Simulation summary

formula & symmetry & system & functional & remark & result \\
\hline
the gas-phase insertion CrO2Cl2 + SiCl2 → CrO2(SiCl3)Cl & - & - & ωB97X-D3(BJ) & a species has a lower, rearranged form & ΔS$_r$(T = 298 K, P = 1 bar) -162.0 J/(mol K); ZPE contribution to the enthalpy of reaction 4.6 kJ/mol \\
In atom inserted into amorphous Zn$_2$SiO$_4$ & - & averaged over the lowest-energy site in each cell & DD-PBE0 on r²SCAN geometries & not checked against measurements; a learned potential made the glass; a charge between them is left out, as it didn't stay on the guest & transition level ε(3+/+) measured from the VBM 3.61 eV \\
Si-I & - & substitutional sulfur paired with substitutional zinc, charge +1, spin 1/2, about Cs symmetry, nucleus: Si with 4 Si at 2.35 to 2.37 Å, 2.36 Å from the atom with the most spin, mean of 2 alike & DD-PBE0 on HSE06 geometries & probably depends on the cell's size; the isotropic part lacks core polarization & isotropic part of the ²⁹Si hyperfine tensor -5.43 MHz; ²⁹Si anisotropic hyperfine parameter b (with A∥ = a + 2b) -4.72 MHz \\
diamond-cubic Ge & - & substitutional carbon paired with substitutional nitrogen, at the measured lattice, charge -3, C1 symmetry, local vibrational mode: the 4th highest of 5 & r2SCAN & - & fraction of the mode's kinetic energy localized on the defect's C atom 0.81; fraction of the mode's kinetic energy localized on the defect's N atom 0.14; fractional contribution to the mode kinetic energy from a Ge neighbour 2.13 Å away from the C of the defect 0.02; displacement angle θ relative to ⟨111⟩ (defect C) 11 ° \\
NiSi & Pnma & cleavage on the (110) plane, MnP-type structure, axes b < a < c, a corrugated cut whose sides interlock by 0.40 Å, with Si outermost on both sides & r2SCAN & this cut was chosen for its relaxed work, and a flat one may break fewer bonds & energy per unit area to pull the two half-crystals rigidly apart by 1.4 Å 3.223 J m-2; energy per unit area to pull the two half-crystals rigidly apart by 1.9 Å 3.900 J m-2; energy per unit area to pull the two half-crystals rigidly apart by 2.6 Å 4.340 J m-2; energy per unit area to pull the two half-crystals rigidly apart by 3.6 Å 4.570 J m-2; decohesion energy for complete rigid separation 4.670 J m-2 \\
(Ca, Ta) co-doped monoclinic ZrO$_2$ (P21/c) with 6.25% Ca and 12.5% Ta on the cation sites & - & cell and ions relaxed to zero stress, single Zr$_{26}$Ta$_4$Ca$_2$O$_{64}$ SQS cell & HSE06 on r²SCAN+rVV10 geometries & not checked against measurements & HOMO energy relative to the polar Pca2_1 phase, anion-aligned -0.05 eV; lowest unoccupied level relative to that of the polar Pca21 phase, aligned at the anions -0.14 eV \\
zinc blende SiC & - & carbon-on-silicon antisite defect paired with a carbon-on-silicon antisite defect, 3C polytype, charge +1, spin 1/2, about Cs symmetry, nucleus: C with 1 C at 1.57 Å and 2 Si at 1.90 Å, with the most spin & PBEsol on HSE06 geometries & - & A$_{iso}$(¹³C) 71.3 MHz; axial component b of the carbon-13 hyperfine tensor (A∥ = a + 2b) 52.9 MHz; atomic spin population (Voronoi partitioning) 0.575 electrons \\
wurtzite ZnS containing 25 at.% magnesium relative to total cations & - & zero stress, single Zn$_{36}$Mg$_{12}$S$_{48}$ SQS, monodomain state & r²SCAN+rVV10 & not checked against measurements & piezoelectric strain constant d$_{33}$ 4.1 pm/V; piezoelectric strain constant d$_{31}$ -2.3 pm/V; piezoelectric strain constant d$_{15}$ -6.3 pm/V; d33,f piezo coefficient of a clamped thin film (c-axis direction) 2.51 pm/V \\
indium gallium oxide (amorphous, 1 In per 1 Ga) & - & In atom (bonded to 5 O; 3.71 Å from the defect) at an O vacancy (charge +2; the missing O was bonded to 3 Ga; nearest metals Ga at 2.0 Å, Ga at 2.2 Å, Ga at 2.3 Å, Ga at 3.2 Å and In at 3.5 Å) & r2SCAN & not checked against measurements; a learned potential made the glass; without the cell's charged background, about 0.2 eV higher per unit of positive charge; with the core hole its sign may differ & initial-state contribution to the In 1s binding energy shift from the average over In atoms in the defect-free film -0.14 eV; initial-state ΔBE(In 1s) vs. the same atom without the defect -0.07 eV \\
(10$\bar{1}$0) surface of GaN, capped with one OH per top-layer Ga and one H per top-layer N, after uptake of 1.0 HF per nm² & - & removal of one surface atom as NH3(g), cell area 0.99 nm² & HSE06//r²SCAN+rVV10 & not checked against measurements; a rebuilt layer, which a real surface needn't reach; an upper bound & E$_{rem}$, lowest value among the sites found, any ligands sourced from the surface 0.33 eV \\
amorphous TiSi2O6 & - & reaction Si-O + NH3 → Si-NH2 + H-O of one molecule with one Si-O bond, at one 1.61 Å bond picked for a low product, with the attacked Si bonded to 4 O, and the leaving O to 1 Si and 1 Ti at an angle of 159° to the bond, with the molecule beside it, before it reacts & r²SCAN+rVV10 & a learned potential made the glass; other bonds change too & leaving-group distance d(Si–O_lg) at the attacked Si 1.82 angstrom; distance from the molecule-derived N to the attacked Si site 1.88 angstrom; d(N_molecule–H_transferred) 1.03 angstrom; O(leaving)–H(transferred) distance 2.67 angstrom \\
Ta(110) (clean surface) & - & C atom (in CO; bonded to O, and to 3 Ta of the surface) of the adsorbed product of the step W(CO)5* → W(CO)4* + CO* (earlier: W(CO)6 dissociates at its bond to CO), 0.81 nm⁻² coverage & r²SCAN+rVV10 & the product may have lower forms & bonded C–O distance 1.35 angstrom; min. C-Ta bond length (to surface) 2.01 angstrom; d$_{max}$(C–Ta_surf) 2.22 angstrom; vertical distance above the highest heavy atom of the adsorbate-free surface 1.3 angstrom \\
amorphous In-Ga-Zn oxide (In:Ga:Zn = 4:1:1) & - & O atom (bonded to 2 In and 1 Ga; 3.02 Å from the defect) at interstitial H (charge -1; as H on metal; nearest metals Zn at 1.7 Å, In at 1.9 Å, In at 3.1 Å, Zn at 3.2 Å and In at 3.2 Å) & r2SCAN & not checked against measurements; a learned potential made the glass; usually not the lowest form at this charge; without the cell's charged background, about 0.2 eV higher per unit of positive charge; with the core hole its sign may differ & initial-state contribution to the O 1s binding energy shift from the average over O atoms in the defect-free film 0.12 eV; initial-state ΔBE(O 1s) vs. the same atom without the defect 0.20 eV \\
the reaction AlH3(N(CH3)3)* → AlH2(N(CH3)3)* + H* on Al/Ni-terminated NiAl(110) precovered with 3.0 Me-amd per nm² & - & 1.64 nm² cell, Me-amd: N,N'-dimethylacetamidinate & optB88-vdW//rev-vdW-DF2 & the same calculation in rev-vdW-DF2 missed its lab check on clean surfaces' barriers; getting through the layer probably has a higher barrier & E$_{TS}$ − E$_{IS}$, with the adsorbed reactant as initial state 0.40 eV; apparent activation barrier, referenced to the gas-phase reactant -0.18 eV \\
Ta diffusion in bulk Ru & - & - & r2SCAN & this method missed its lab check & E$_m$ of the substitutional Ta–Ru vacancy pair 2.37 eV \\
gallium zinc oxide (amorphous, 5 Ga per 1 Zn) & - & O atom (bonded to 2 Ga and 1 Zn at 1.85 to 2.05 Å), quenched structure 6, no defects & HSE06 on r²SCAN geometries & such values missed their lab check; a learned potential made the glass & C_Q(¹⁷O) 5.23 MHz \\
NH$_2$/H-terminated AlN(10$\bar{1}$0) (one NH$_2$ on each surface Al, one H on each surface N) & - & band of the bend of NH bonded to three Al (the higher in wavenumber of 2 such; one mode per cell) at the reacting site before the step N-H* + MoO2Cl2 → N-MoO2Cl* + HCl, simulation cell of 0.9 nm² & r²SCAN+rVV10 & not checked against measurements & infrared intensity I$_⊥$ (per cell, field perpendicular to the surface plane) 0.1 km/mol \\
Nb(N(CH$_3$)$_2$)5 + CH$_3$OH → Nb(N(CH$_3$)$_2$)4(CH$_3$O) + HN(CH$_3$)$_2$ (gas phase) & - & - & PBE0-D3(BJ)//ωB97X-D3(BJ) & the same calculation in ωB97M-V missed its lab check on transition metals' reaction enthalpies & enthalpy change of the reaction at 298 K -53.2 kJ/mol \\
SiH$_2$(CH$_3$)$_2$(ads) → SiH$_2$CH$_3$(ads) + CH$_3$(ads) on W(110) & - & - & harmonic transition-state theory on RPBE//rev-vdW-DF2 & it probably has a faster way to split & log10(k$_1$/s⁻¹), forward step, T = 200 °C 8.3; log10(k$_1$/s⁻¹), forward step, T = 300 °C 9.1; log10(k$_1$/s⁻¹), forward step, T = 400 °C 9.7; log₁₀(k_−1/s⁻¹), reverse step, per site with θ = 1 for each reacting adsorbate, T = 300 °C 4.3; log10 of the reactive uptake coefficient per gas-surface collision at T = 300 °C 0.0 \\
NH$_2$ adsorbed on the Si/Ti termination of Ti$_5$Si$_3$(0001) & - & - & rev-vdW-DF2 & the program warned about an electronic state & net Bader charge of the adsorbate -0.68 e; ΔΦ (after minus before adsorption) at one adsorbate per 1.44 nm² -0.27 eV; ω$_{max}$ of the adsorbate (harmonic) 3227 cm⁻¹ \\
a free-standing (0001) film of 7 cation layers cut from wurtzite (P63mc) ZnO & - & 2×2 cell, with 2 × (OH⁻ added on the positive face and H⁺ added on the negative face), doped with 1 Ga for Zn and 1 N for O per 36 Å² cell, dopants in the outermost cation layer at the polarization's positive face & r²SCAN+rVV10 & not checked against measurements & average effective coordination number of Ga 4.0; mean distance from Ga to its bonded neighbours 1.857 angstrom; mean net atomic charge of Ga from Bader analysis 1.88 e; mean cation CN of N 4; mean distance from N to its bonded neighbours 1.960 angstrom; mean net atomic charge of N from Bader analysis -1.44 e \\
amorphous InGaZnO_x (In/Ga/Zn molar ratio 2/3/1) & - & O atom (neighbours Ga at 1.82 Å (which has 5 O), Ga at 1.86 Å (5 O), In at 2.07 Å (5 O); 3.01 Å from the defect) at an O vacancy (charge 0; the missing O was bonded to 1 In and 2 Ga; nearest metals Ga at 1.6 Å, Ga at 1.6 Å, In at 2.3 Å, Ga at 3.5 Å and Ga at 3.8 Å) & r2SCAN & not checked against measurements; a learned potential made the glass; with the core hole its sign may differ & initial-state contribution to the O 1s binding energy shift from the average over O atoms in the defect-free film -0.46 eV; initial-state ΔBE(O 1s) vs. the same atom without the defect 0.32 eV \\
pre-reaction complex of the gas-phase addition MoO$_2$Br$_2$ + HCOOH → MoO(HCOO)(OH)Br$_2$ & - & spin singlet & r²SCAN-D4//ωB97X-D3(BJ) & not checked against measurements & relative enthalpy ΔH at 298 K (isolated reactants taken as zero) -47.1 kJ/mol \\
AlN (wurtzite), Zn content 8.33% and Zr content 8.33% of cation sites & - & (0001) layer under equibiaxial strain of -1%, one Al$_{40}$Zn$_4$Zr$_4$N$_{48}$ special quasi-random cell, domain-wall-free polarity inversion through the h-BN-like layered structure & r²SCAN+rVV10 & - & transition-state cell volume normalized per cation site 19.59 Å³; (c/a)_TS 1.471; calculated VBM–CBM gap (at the transition state) 2.20 eV \\
bare tetragonal W2N(001), of the β-Mo2N type & - & ordered monolayer of the thiol C18H38S (R-SH → RS* + ½ H2, R = octadecyl), 5.46 molecules per nm², 1 per cell & BEEF-vdW on rev-vdW-DF2 geometries & not checked against measurements; the uncoated surface has a lower, rebuilt form & ΔE$_{rxn}$ per molecule (vs uncoated surface + gas, negative if favourable) -2.88 eV \\
aqueous complexation of [Ce(C$_6$H$_4$O$_2$)(H$_2$O)$_6$]⁺ by C$_6$H$_4$O$_2$²⁻ yielding [Ce(C$_6$H$_4$O$_2$)$_2$(H$_2$O)$_4$]⁻ + 2 H$_2$O & - & ligand, in any protonation state: catecholate & r²SCAN-D4/SMD//B3LYP-D4 with 12 explicit outer waters & the same calculation in ωB97M-V/SMD missed its lab check; the method's mean absolute error on like measurements is 2.9 log units; Ce's f orbital was held fixed, which can move it by several kJ/mol & log10 K$_{assoc}$ at T = 25 °C 6.2 \\
gaseous SiF4(NH3) & - & name: amminetetrafluorosilicon & G0W0@ωB97X-D3(BJ)//ωB97X-D3(BJ) & - & binding energy of the occupied level numbered 7 from the HOMO, degenerate sets counted once 17.9 eV; binding energy of the occupied level numbered 8 from the HOMO, degenerate sets counted once 19.2 eV \\
Rh(111) surface step HCHO(a) → HCO(a) + H(a) (1.9 MeCp/nm² preadsorbed) & - & A = 1.57 nm² & r²SCAN+rVV10//rev-vdW-DF2 & the same calculation in rev-vdW-DF2 missed its lab check on clean surfaces' barriers; any barrier to entering the layer is left out; the slab's lower magnetic state isn't used & apparent activation barrier, referenced to the gas-phase reactant -1.31 eV \\
B-Nb$_2$O$_5$ & - & substitutional erbium impurity at the niobium site & r²SCAN with HSE06 band edges & the host's gap is unsure; the carriers probably lie mostly on the host's atoms; 4f levels left out & transition level ε(0/2-) measured from the VBM 1.44 eV; transition level ε(0/2-) measured down from the CBM 2.62 eV \\
β-Ga2O3 & C2/m & vacancy of O next to a vacancy of O, charge +1, spin 1/2, on the O site with 3 Ga at a mean 1.91 Å and the O site with 3 Ga at a mean 1.87 Å, about C1 symmetry, nucleus: Ga with 3 O at 1.87 to 1.91 Å and 1 Ga at 2.56 Å, 2.56 Å from the atom with the most spin & PBEsol on HSE06 geometries & this charge is never the stable one & ⁶⁹Ga quadrupolar coupling constant C$_Q$ 27.2 MHz; atomic spin population (Voronoi partitioning) 0.126 electrons \\
bare (100) surface of MgO & - & etch step PF3(g) → F (on 2 Mg) + PF2 (on 2 Mg and 1 O), with the surface's Mg-O parted (PF3 breaking its P-F bond), in-plane cell area of 1.41 nm² & RPBE//r²SCAN+rVV10 & not checked against measurements; the path starts from an adduct; the saddle covers only a later part of the step; the saddle may be that of another motion & ΔE‡ relative to the initial state of the path 0.78 eV; E(TS) − E(separated reactants) 0.40 eV \\
InCl$_3$···GeH$_3$ pre-reaction complex for gas-phase abstraction leading to InCl$_2$ + GeH$_3$Cl & - & spin-1/2 state & PW6B95-D3(BJ)//ωB97X-D3(BJ) & not checked against measurements & relative enthalpy ΔH at 298 K (isolated reactants taken as zero) -47.4 kJ/mol \\